DFT results

When the abstraction reaction TiF₄ + CH₃ → TiF₃ + CH₃F in the gas phase is calculated with PBE0-D3(BJ)//ωB97X-D3(BJ) (remark: the same calculation in ωB97M-V missed its lab check on activation energies), the enthalpy barrier at 298 K with respect to the free reactants on the doublet potential energy surface is 103.1 kJ/mol.
We ran HSE06 ΔSCF on r²SCAN+rVV10 geometries on a Si atom (in C8H11O2Si; bonded to 2 O and C, and to O of the surface) of the adsorbed product of the step O-H* + SiPh(OMe)3 → O-SiPh(OMe)2* + MeOH on hydroxylated α-Al₂O₃(0001) surface with 15.3 bridging OH groups per nm² (coverage 0.73 per nm²) (remark: not checked against measurements; the product may have lower forms) and found that its core-level Si 2p3/2 binding-energy shift (relative to Si bonded to 3 O and C in gaseous SiPh(OMe)3) is -0.82 eV.
We ran HSE06 ΔSCF on r²SCAN geometries on Ga on Ge's site in rutile GeO2 (P42/mnm) (charge -1, atom: Ge with 6 O at 1.85 to 1.92 Å, 2.9 Å from the defect) (remark: such values missed their lab check) and found that its Ge 2p binding energy shift with respect to the pristine bulk is -0.47 eV.
When As on Ga's site at the As core of the 90° Shockley partial in gallium arsenide (GaAs) (F4̄3m) (Burgers vector 1/6⟨112⟩, line along ⟨110⟩, glide plane (111), core structure: glide set, with the double-period reconstruction, one defect per 16.0 Å of line) is calculated with dielectric-dependent r²SCAN hybrid on r²SCAN geometries (remark: the same calculation in r2SCAN missed its lab check in Si; includes the potential of a charged line, which depends on the cell), the defect–dislocation interaction energy at EF = Eg/2 above the VBM, attraction counted as positive, charge -2 at the core and +1 in bulk is 1.26 eV.
When an In atom (bonded to 5 O; 3.26 Å from the defect) at interstitial H (charge +1; as a hydroxyl; nearest metals In at 2.4 Å, In at 2.5 Å, In at 2.6 Å, In at 2.8 Å and In at 3.3 Å) in indium zinc oxide (amorphous, 5 In per 1 Zn) is calculated with DFT-r2SCAN (remark: such values missed their lab check, which had only other elements; a learned potential made the glass), the ¹¹⁵In nuclear quadrupole coupling constant (C_Q) is 79 MHz and the electric-field-gradient (EFG) asymmetry η is 0.32.
When the aqueous equilibrium [Fe(H2O)6]³⁺ + CH4N2O ⇌ [Fe(CH4N2O)(H2O)5]³⁺ + H2O (ligand, in any protonation state: urea) is calculated with ωB97M-V/SMD//B3LYP-D4 with no outer waters (remark: this method missed its lab check; the method's mean absolute error on like measurements is 8.1 log units), the binding constant expressed as log10 K at 25 °C is 4.4 and the standard-state reaction Gibbs free energy (25 °C) is -25.0 kJ/mol.
When gaseous AsBr2 (name: arsenic dibromide) is calculated with ωB97M-V//ωB97X-D3(BJ) (remark: not checked against measurements; a ground state's spin is unsure), the EA_ad is 1.91 eV and the E(neutral) − E(anion) at the anion's equilibrium geometry is 2.03 eV.
When the etch step (*O)2HfF2 + HF(g) + H2O(g) → (*O)HfF3 + *OH + H2O(g) (HF breaking the Hf-O back bond, with H2O as the proton's relay; once the site has reacted with 1 HF; Hf in place of the reacting Si atom; the site also has a dative bond to *OH) on α-cristobalite SiO₂(101) at a single-silanol coverage of 4.9 groups/nm² (1.63 nm² cell) is calculated with r²SCAN+rVV10, the ZPE contribution to E_coads of both molecules before reaction is 0.16 eV and the ZPE correction to the reaction energy (separated reactants → separated products) is 0.11 eV.
When Si dangling bond with two N and one O back bonds near the Si(001)/Si₄O₅N₂ interface (1.9 Å into the amorphous Si4O5N2 from interface 1, total charge 0, reaction: Si• + HF → Si-F + H) is calculated with RPBE (remark: one path at one site in one model; the bonds that change differ from those named; the released atom ends up bonded, not free; may include a change elsewhere in the stack; not checked against measurements), the relative energy of the initial state (zero: separated neutral dangling bond and HF gas molecule) is -0.11 eV, the transition-state energy relative to the isolated neutral dangling bond and gas-phase HF is 0.96 eV and the energy of the separated products relative to the separated reactants is -0.32 eV.
We ran PBE0-D3(BJ)/SMD//B3LYP-D4 on the aqueous cleavage of the Ge-O bond of Ge(OH)3-OSiH3 (a cluster model of SiGe's oxide) by acetic acid (3 further explicit waters, etchant at 1 mol/L, associative path) (remark: this method missed its lab check; in ωB97M-V/SMD it lies below a neighboring minimum, so is no barrier from that side) and found that its Gibbs free energy of the first transition state (Ge-O bond formation and H transfer) relative to the separated reactants at 25 °C is 32.1 kJ/mol.
When BH2F adsorbed on Mo(110) is calculated with rev-vdW-DF2 (remark: this method missed its lab check on binding energies), the ΔG_ads (harmonic approximation, 200 °C, 10 Pa) is -0.83 eV, the ΔG_ads (harmonic approximation, 300 °C, 10 Pa) is -0.57 eV and the ΔG_ads (harmonic approximation, 400 °C, 10 Pa) is -0.32 eV.
When *CF₂ → *CF + *F over Cu(111) is calculated with harmonic transition-state theory on rev-vdW-DF2 (remark: this method missed its lab check on barriers), the log10 of the forward rate constant in s⁻¹ at 200 °C is 6.0, the log10 of the forward rate constant in s⁻¹ at 300 °C is 7.3, the log10 of the forward rate constant in s⁻¹ at 400 °C is 8.2 and the log10 of the reverse rate coefficient in s⁻¹ per surface site at 300 °C, for unit coverages of the reacting species is 4.6.
When gaseous (SiMeCl2)2 (name: 1,1,2,2-tetrachloro-1,2-dimethyldisilane) is calculated with r²SCAN-D4//ωB97X-D3(BJ), the adiabatic IE is 8.77 eV.
When the gas-phase reaction AlH2(CH3CH(CH3)O) → AlH2(CH3) + CH3CHO is calculated with transition-state theory on r²SCAN-D4//PBE0-D3(BJ) with Lindemann falloff (remark: the same calculation in ωB97M-V missed its lab check on main-group rates; the saddle lies below the separated products), the log10 k (s⁻¹) at 300 °C in 100 Pa N₂ is 0.5.
We ran ωB97M-V//ωB97X-D3(BJ) on the dissociative (e,2e) ionization of gas-phase BCl₃(PH₃) to PH₃⁺ and neutral BCl₃ (remark: not checked against measurements) and found that its thermodynamic threshold (T = 0 K) is 10.01 eV.
We ran B2GP-PLYP-D3(BJ)//ωB97X-D3(BJ) on the gas-phase dissociation ZnHPh → ZnH + Ph (remark: not checked against measurements) and found that its bond dissociation energy (BDE) at 0 K is 3.58 eV.
When the gas-phase dissociative electron attachment e⁻ + AlMe(OiPr) → AlMe + OiPr⁻ is calculated with B2GP-PLYP-D3(BJ)//ωB97X-D3(BJ) (remark: not checked against measurements), the thermodynamic threshold (T = 0 K) is 1.74 eV.
We ran r²SCAN+rVV10 on an isolated W atom on suspended defect-free single-layer 2H-WSe₂, strained 2% biaxially in tension (where it lands) (remark: this method missed its lab check) and found that its distance from the sheet's mid-plane is 3.17 Å.
When an F atom (in F4W; bonded to W; one of 2 alike) of reacted WF6 (split into F4W (on Si and Ti), F (on Si and Ti) and F (on Ti)) on clean C54-TiSi₂(001) (coverage 0.64 per nm²) is calculated with r²SCAN ΔSCF on r²SCAN+rVV10 geometries (remark: not checked against measurements; the thin slab distorts; the surface is metastable, as it has a lower form; other products may be lower), the chemical shift of the fluorine 1s binding energy relative to fluorine bonded to tungsten in WF₆ vapour, corrected by adding the work function of the adsorbate-free surface is -5.12 eV, the F 1s binding-energy shift excluding final-state relaxation, relative to F bound to W in gaseous WF₆ and aligned to the vacuum level by adding the adsorbate-free work function is -2.23 eV and the F 1s final-state shift (screening part only) vs. W-bonded F in WF₆(g), after adding the adsorbate-free surface work function is -2.89 eV.
When the aqueous cleavage of the Si-O bond of Si(OH)-O at a corner of the cube Si8O12, whose other corners bear H (a cluster model of SiO2) by HF (3 further explicit waters, etchant at 1 mol/L, associative path) is calculated with ωB97M-V/C-PCM//B3LYP-D4 (remark: this method missed its lab check; in ωB97M-V/SMD it lies below a neighboring minimum, so is no barrier from that side), the first transition-state free energy referenced to the reactants at infinite separation (silicon–fluorine bond formation, 25 °C) is 36.4 kJ/mol.
When an O atom (bonded to 3 In at 2.05 to 2.19 Å) in amorphous In-Ga-Zn oxide (In:Ga:Zn = 5:1:3) (defect-free, quenched sample 3) is calculated with r²SCAN with semicore states (remark: such values missed their lab check; a learned potential made the glass), the oxygen-17 quadrupolar coupling C_Q is 6.10 MHz.
When Al–Br bond scission on Al-terminated Al₃Ti(110) (*Al(N(CH₃)₂)Br₂ → *Al(N(CH₃)₂)Br + *Br) is calculated with optB88-vdW//rev-vdW-DF2 (remark: this method puts whole depositions too far uphill), the reaction energy for separately adsorbed reactants and products is 0.15 eV.
When an O atom (bonded to 2 Ga and 1 Zn; 3.73 Å from the defect) at interstitial H (charge +1; as a hydroxyl; nearest metals Ga at 2.5 Å, Ga at 2.6 Å, In at 2.6 Å, Ga at 2.9 Å and Zn at 3.1 Å) in InGaZnO₄ with an amorphous structure is calculated with DFT-r2SCAN (remark: such values missed their lab check; a learned potential made the glass), the oxygen-17 quadrupolar coupling C_Q is 4.71 MHz and the electric-field-gradient (EFG) asymmetry η is 0.64.
When the etch step *GaF3 + HF(g) → *GaF3-F + H (on 1 O) (HF splitting its H-F bond) on fluorinated β-Ga2O3(010), with 2.9 terminal F and 8.7 bridging F per nm² (1.37 nm² cell) is calculated with transition-state theory on HSE06-D3(BJ)//r²SCAN+rVV10 (remark: not checked against measurements; the surface is metastable, as it has a lower form), the log₁₀[r(1 Torr, 600 °C)/s⁻¹] for reaction from the gas phase (r per free site) is 2.9, the log10(k/s⁻¹) for barrier crossing from the adsorbed state at 25 °C is -4.7, the log10(k/s⁻¹) for barrier crossing from the adsorbed state at 250 °C is 3.0 and the log10(k/s⁻¹) for barrier crossing from the adsorbed state at 600 °C is 7.1.
When gaseous CF3CH2OH (name: 2,2,2-trifluoroethanol) is calculated with r²SCAN-D4//ωB97X-D3(BJ) (remark: this method's mean absolute error is over its lab check's limit), the IP_vert is 11.26 eV.
We ran r²SCAN+rVV10//rev-vdW-DF2 on gamma′-tetranickel nitride (remark: only collinear orders in a small cell were searched) and found that its total magnetic moment per formula unit is 2.13 μ_B and its maximum on-site magnetic moment is 0.96 μ_B.
We ran HSE06 ΔSCF on r²SCAN geometries on a Zn atom (neighbours O at 1.98, 2.07, 2.08 and 2.15 Å; H at 1.75 Å; nearest metal In at 2.97 Å; 1.75 Å from the defect) at an O vacancy holding two H (charge 0; as two H on metals; the missing O was bonded to 2 In and 1 Ga; nearest metals Ga at 1.8 Å, In at 2.1 Å, Zn at 3.0 Å, In at 3.2 Å and Zn at 3.4 Å) in a-InGaZnO (In:Ga:Zn = 5:1:6) (remark: not checked against measurements; a learned potential made the glass; includes a lasting rearrangement of the glass) and found that its Zn 2p core-level binding energy shift relative to the Zn average in the defect-free film is -0.06 eV.
When ZrO₂, polar orthorhombic phase (Pca21) ((001) film at +2% biaxial strain, uniform polarization reversal with oxygen crossing the cation planes, through Pbcm) is calculated with DFT-r2SCAN (remark: not checked against measurements), the polarization switching barrier is 157.2 meV per formula unit and the spontaneous polarisation along c, taken as half the switched charge is 72.2 μC/cm2.
We ran HSE06+D3(BJ)//r²SCAN+rVV10 on one Bi adatom on H/Si(100)-(2×1) with H–Si–Si–H dimers (unreacted with the surface) (remark: the same calculation in r2SCAN+rVV10 missed its lab check; rests on an intact structure that is metastable against reacting with the surface) and found that its energy gain on adsorption of an isolated atom, E(slab) + E(free atom) − E(adatom/slab) is 0.46 eV.
We ran RPBE//rev-vdW-DF2 on adsorbed HI on Si-terminated NbSi₂(101̄2) (remark: the same calculation in rev-vdW-DF2 missed its lab check) and found that its binding energy to the surface (negative if bound) is 0.09 eV.
We ran rev-vdW-DF2 on CH₃C(ads) → CH₂C(ads) + H(ads) on RhAl(110) with mixed Al/Rh termination (remark: this method missed its lab check) and found that its activation energy from the adsorbed reactant is 0.63 eV.
When the gas-phase dissociative ionization e⁻ + TiCp(NH2)2 → Ti(NH2)2 + Cp⁺ + 2 e⁻ is calculated with r²SCAN-D4//ωB97X-D3(BJ) (remark: not checked against measurements), the thermodynamic threshold (T = 0 K) is 12.29 eV.